Calculated properties

crystal & symmetry & case & theory & remark & result \\
\hline
Ti substituting for Al at the Σ3 (112)[1$\bar{1}$0] symmetric tilt grain boundary in CsCl-type RuAl & - & 1.15 at/nm² of solute & RPBE & not checked against measurements & lowest segregation energy relative to the same kind of site in bulk RuAl (negative if bound) -0.10 eV \\
amorphous indium gallium zinc oxide with an atomic ratio of In:Ga:Zn = 2:1:2 & - & In atom (bonded to 6 O; 3.84 Å from the defect) at an O vacancy (charge 0; the missing O was bonded to 3 In and 1 Ga; nearest metals Ga at 1.8 Å, In at 2.0 Å, In at 2.4 Å, In at 2.5 Å and Ga at 3.5 Å) & HSE06 on r2SCAN geometries & such values missed their lab check, which had only other elements; a learned potential made the glass & ¹¹⁵In NQCC (C_Q) -218 MHz \\
free-standing (100) slab of tetragonal (P42/nmc) ZrO$_{2}$ with 8 cation layers & - & Miller indices referred to a 3.6 × 3.6 × 5.2 Å cell, under +3% biaxial strain, clean surfaces & LDA on r2SCAN+rVV10 geometries & not checked against measurements; the film left that phase as it relaxed, and what it became depends on the search & slab excess energy over the equally strained bulk, divided by the combined area of both faces 1.414 J m⁻²; energy relative to the unstrained bulk monoclinic (P21/c) phase 589.3 meV per cation; magnitude of the vacuum potential step across the slab 0.00 eV \\
AlN in the amorphous state & - & reaction Al-N + HBr → Al-Br + H-N of one molecule with one Al-N bond, local geometry of one site picked for low-energy transition and final states: 1.84 Å bond from the attacked Al (4 N ligands) to the leaving N (bound to 3 Al, angles to the bond 104° and 120°) & PBE0-D3(BJ) on r2SCAN+rVV10 geometries & the same calculation in r2SCAN+rVV10 missed its lab check on reaction energies; a learned potential made the glass; other bonds change too; the search is unsure in glasses with a metal; the molecule falls apart with no barrier; the attacked bond doesn't fully break & Δ$_{r}$E relative to the infinitely separated molecule and glass, negative if exoergic -1.39 eV \\
SiMeCl3 adsorbed on hydroxylated monoclinic HfO2(-111), with 2.3 terminal OH and 2.3 bridging OH per nm² & - & coverage 0.76 per nm², reacted: split into SiCH3Cl2 (on Hf and O) and Cl (on Hf), 1 Si-Cl bond opened & ωB97M-V//r2SCAN+rVV10 & not checked against measurements; other products may be lower & reactive adsorption energy relative to the gas-phase molecule (negative = exothermic) -2.56 eV \\
clean (110) surface of tungsten & - & acetic acid adsorbed, cell footprint 1.13 nm² & optB88-vdW//r2SCAN+rVV10 & not checked against measurements; the adsorbed molecule has a nearly broken bond & E$_{ads}$ of the molecule (negative = bound) -1.83 eV \\
GaN & - & B-vacancy pair (B$_{Ga}$–V$_{Ga}$), charge -1, spin 1, about C1 symmetry, nucleus: Ga with 4 N at 1.92 to 1.99 Å, 3.62 Å from the atom with the most spin & hybrid DFT (HSE06) & - & ⁶⁹Ga quadrupole coupling constant 16.6 MHz; electric field gradient asymmetry parameter 0.74; net unpaired spin inside the atomic Voronoi polyhedron -0.006 electrons; atomic s spin population ρ$_{s}$ (PAW sphere) -0.006 electrons; spin-up minus spin-down p occupation in the atom's PAW sphere -0.011 electrons; d contribution to the site's PAW-sphere spin magnetisation 0.009 electrons \\
reaction Mo(acac)2* + O* → Mo(acac)* + CH3C(O)2CHC(CH3)O* on Mo(110) & - & acac: acetylacetonate & rev-vdW-DF2 & this method puts whole depositions too far uphill & reaction energy relative to isolated adsorbed species, without coadsorbate interactions 1.64 eV \\
NiSi$_{2}$(111) slab with one Ga atom substituted at the Ni site 3.8 Å below its Si-terminated surface & - & - & r2SCAN+rVV10 on rescaled rev-vdW-DF2 geometries & the same calculation in rev-vdW-DF2 missed its lab check on pure metals & reaction energy for substituting Ga for Ni, consuming GaH$_{3}$(g) and releasing 3/2 H$_{2}$(g) and ferromagnetic Ni(s) 2.24 eV \\
decomposition of adsorbed Zn(C$_{2}$H$_{5}$)F to adsorbed ZnF and adsorbed C$_{2}$H$_{5}$ on the Ru(0001) surface & - & - & r2SCAN+rVV10//rev-vdW-DF2 & this method puts whole depositions too far uphill & reaction energy relative to isolated adsorbed species, without coadsorbate interactions -0.57 eV \\
amorphous indium gallium zinc oxide with an atomic ratio of In:Ga:Zn = 1:1:4 & - & O atom (neighbours Ga at 1.89 Å (which has 4 O), Zn at 1.96 Å (4 O), Zn at 2.04 Å (4 O), Zn at 2.09 Å (5 O); 2.46 Å from the defect) at an O vacancy (charge +2; the missing O was bonded to 1 In and 3 Zn; nearest metals Zn at 2.0 Å, Zn at 2.3 Å, In at 2.4 Å, Zn at 2.6 Å and Zn at 3.3 Å) & r2SCAN with a full core hole & such values missed their lab check; a learned potential made the glass & O K-edge XAS onset shift vs. the same atom in the defect-free structure 0.43 eV; change in oxygen K-edge X-ray absorption centroid energy from that of the same atom without the defect -0.28 eV \\
gaseous SiS2 & - & name: silicon disulfide & binary-encounter-Bethe (BEB) theory on Hartree-Fock orbitals with an ωB97M-V threshold & not checked against measurements & electron collisional ionisation rate coefficient in a Maxwellian plasma with kT_e = 2 eV 3.4e-16 m³/s; electron collisional ionisation rate coefficient in a Maxwellian plasma with kT_e = 3 eV 2.8e-15 m³/s; electron collisional ionisation rate coefficient in a Maxwellian plasma with kT_e = 5 eV 1.8e-14 m³/s; electron collisional ionisation rate coefficient in a Maxwellian plasma with kT_e = 10 eV 8.3e-14 m³/s \\
gaseous Mo(Me-amd)2⁺ & - & quartet, cation of: bis(N,N'-dimethylacetamidinato)molybdenum & B2GP-PLYP-D3(BJ)//ωB97X-D3(BJ) & the doublet is spin-contaminated, so the true gap may differ much & electronic energy difference E(doublet) − E(quartet) 0.33 eV \\
the reaction NbCp(CO)4* → Nb(cyclo[CCHCHCHCH])(CO)4* + H* on Si-terminated NbSi2(10-12) precovered with 15.6 Nb per nm² & - & 2.05 nm² cell & RPBE//rev-vdW-DF2 & the barrier may be too high, as the path starts above the reactants' lowest state; the clean surface was searched harder than the layer; the clean surface's value is doubtful & ΔE$_{TS}$ relative to the clean surface (gas-phase reference for both) -5.17 eV \\
TaGa$_{3}$ & I4/mmm, no. 139 & cell and coordinates from the r²SCAN meta-GGA & PBEsol + Boltzmann transport with a constant relaxation time & the same calculation in r2SCAN missed its lab check on Hall coefficients for a constant mean free path; the mean Hall coefficient's sign depends on the scattering that is assumed & low-field Hall coefficient R$_{0}$ for H ∥ a at T = 295 K -22.1 ×10⁻¹⁰ m³/C; ordinary Hall resistivity per unit field ρ$_{H}$/B at 295 K for weak B along c (negative for electron-like conduction) 14.3 ×10⁻¹⁰ m³/C; ordinary Hall coefficient R$_{0}$ in the weak-field limit at 295 K, averaged over directions (negative for electron-like carriers) -9.95 ×10⁻¹⁰ m³/C \\
amorphous InGaZnO$_{4}$ quenched at 270 K/ps & - & O atom (bonded to 1 In, 1 Ga and 2 Zn; 2.86 Å from the defect) at interstitial H (charge -1; as a hydroxyl; nearest metals In at 2.6 Å, In at 2.7 Å, Ga at 2.8 Å, In at 2.8 Å and In at 3.0 Å) & HSE06 on r2SCAN geometries & such values missed their lab check; a learned potential made the glass; metals trap two of the electrons, and in HSE06 such forms are almost never as stable as charge +1; includes a lasting rearrangement of the glass & C_Q(¹⁷O) -3.34 MHz \\
Co & P6$_{3}$/mmc, no. 194 & free-standing 1.78 nm thick (0001) film, 9-atomic-layer-thick film & r2SCAN on rescaled PBEsol geometries & not checked against measurements & energy per atom relative to the bulk crystal at 0 K 0.162 eV/atom; surface excess energy based on nominal area at 0 K 2.20 J m⁻² \\
the gas-phase silylation MoOCl4 + SiH2Cl2 → MoO(SiHCl2)Cl3 + HCl & - & - & transition-state theory with Eckart tunneling on CCSD(T)//ωB97X-D3(BJ) (ωB97X-V for some structures) & not checked against measurements; its basis overbinds saddles with such heavy atoms, so the barrier is probably too low & log10 k$_{HPL}$ at 100 °C (k in cm³/molecule/s) -32.1; log10 k$_{HPL}$ at 200 °C (k in cm³/molecule/s) -28.4; log10 k$_{HPL}$ at 300 °C (k in cm³/molecule/s) -25.9; log10 k$_{HPL}$ at 400 °C (k in cm³/molecule/s) -24.1 \\
pair of neutral Si and Ba atoms in vacuum & - & lowest electronic state found, relative to the separated-atom limit & scalar-relativistic LDA & not checked against measurements & interaction energy ΔE$_{int}$ at 0.6 Å 828.7 eV; interaction energy ΔE$_{int}$ at 0.7 Å 500.8 eV; interaction energy ΔE$_{int}$ at 0.8 Å 315.8 eV; interaction energy ΔE$_{int}$ at 0.9 Å 211.1 eV; interaction energy ΔE$_{int}$ at 1 Å 147.3 eV; interaction energy ΔE$_{int}$ at 1.1 Å 103.9 eV \\
fluorine incorporated in place of oxygen in an amorphous In-Zn-O network (In-to-Zn ratio of 1 to 3) & - & O site originally coordinated by three Zn (1.97, 1.99, 2.06 Å) and one In (2.22 Å), E$_{F}$ at the CBM, referenced to ½F$_{2}$ and ½O$_{2}$ & HISS & a learned potential made the glass; not checked against measurements; one site in one model & energy of formation for charge state +1 -0.72 eV; energy of formation for charge state -1 2.51 eV \\
theta-Al$_{2}$O$_{3}$ & - & O vacancy (V$_{O}$), charge -1, spin 1/2, on the O site with 3 Al at a mean 1.79 Å, about Cs symmetry, nucleus: O with 3 Al at 1.75 to 1.87 Å, 5.73 Å from the atom with the most spin & hybrid DFT (HSE06) & - & ¹⁷O Fermi contact term -15.7 MHz; ¹⁷O axial hyperfine parameter b with A∥ = a + 2b -1.94 MHz; ¹⁷O C$_{Q}$ 3.39 MHz; electric field gradient asymmetry parameter 0.14; net unpaired spin inside the atomic Voronoi polyhedron 0.028 electrons; atomic s spin population ρ$_{s}$ (PAW sphere) 0.002 electrons \\
rutile-phase TiO$_{2}$ containing 1 Ga in place of Ti and 1 Cl in place of O per 8 formula units & - & clamped single-domain crystal at 0 K, lowest-energy atomic arrangement found, optimized at zero stress, space group Cm, referred to ideal rutile axes a ≤ b & DFT (PBEsol) & the same calculation in r2SCAN+rVV10 missed its lab check; the cell is polar, so this may be a frozen ferroelectric's response; undoped rutile TiO2 comes out much too soft & secant permittivity along b between ±1 MV/cm 71.9; polarization change ΔP along b under a field of 1 MV/cm applied in the stiffer sense 5.99 μC/cm2; energy-storage density W at E = 1 MV/cm (E ∥ b, stiffer polarity) 2.72 J/cm³; induced polarisation along the b axis at 1 MV/cm (softer polarity) 6.56 μC/cm2; energy storage density at 1 MV/cm along b, in the softer direction 3.02 J/cm³ \\
NMe3 adsorbed on Si(100)-(2×1), with one Cl on each dimer atom & - & coverage 0.85 per nm², intact & r2SCAN+rVV10 & not checked against measurements & adsorption energy E$_{ads}$ (negative = exothermic) -0.28 eV \\
amorphous indium gallium zinc oxide with an atomic ratio of In:Ga:Zn = 2:1:1 & - & In atom (bonded to 5 O; to 6 O without the defect; 2.39 Å from the defect) at an O vacancy (charge 0; the missing O was bonded to 4 In; nearest metals In at 1.7 Å, In at 1.9 Å, In at 2.4 Å, In at 2.7 Å and In at 3.6 Å) & DFT (r2SCAN) & not checked against measurements; a learned potential made the glass; with the core hole its sign may differ & initial-state In 1s core-level binding energy shift relative to the In average in the defect-free film 0.70 eV; In 1s binding energy shift without final-state effects, relative to the same atom in the absence of the defect 0.42 eV \\